rhombohedral HgZn4SSe4 [R3m, #160] by Stillinger-Weber (force field) -> volume per atom 23.2 Å3/atom
orthorhombic Mn2SnSe4 [Cmmm, #65] by HISS -> theoretical minimum direct band gap 1.664 eV, largest atomic spin magnetic moment 4.637 μ_B
orthorhombic MnNiO2 [Cmmm, #65] by N12 -> mean density of states in a window of roughly ±0.4 eV centred on E_F 0.643 states/eV per atom, spin polarization near the Fermi level 14.70 %, largest atomic spin magnetic moment 3.871 μ_B
monoclinic ethenetetracarbonitrile (C6N4) [P21/c, #14], at p = 1.5 GPa by PET-OMat-S+D3(BJ) (machine-learned potential) -> wavenumber of the lowest-lying optical phonon at the Brillouin zone centre (negative if imaginary) 63.63 cm^-1
tetragonal BaIr2As2 [I4/mmm, #139] by HSE06 -> mean density of states in a window of roughly ±0.2 eV centred on E_F 0.445 states/eV per atom
RbCdF2Br [P4mm] by r2SCAN+D4 -> max. Γ phonon freq. (computed cell) 422.1 cm^-1
tetragonal Fe2CuAl3 [P4/mmm, #123], +1.5% uniaxial strain parallel to [110] by PET-OMat-S (machine-learned potential) (remark: without LO-TO splitting) -> ω_max(Γ) 372 cm^-1
trigonal Ti6O [P-31m, #162] by HISS -> mean density of states in a window of roughly ±0.2 eV centred on E_F 0.436 states/eV per atom